Calculated properties

At the DFT (r2SCAN) level, FGaS [P3m1] shows a computed VBM–CBM gap of 3.8 eV.
At the TASK level, the (0001) surface of Rh3Pt [P63/mmc] (8.8 Å film) shows a computed VBM–CBM gap of 0.0 eV.
According to HISS, the (100) face of strontium aluminum bismuth oxide (Sr2AlBiO6) [I4/m] (slab thickness = 5.6 Å) has a computed VBM–CBM gap of 3.2 eV.
At the hybrid DFT (HSE06) level, the (11-20) surface of Zr3C2 [R-3m] (8.3 Å film) shows a computed VBM–CBM gap of 0.0 eV.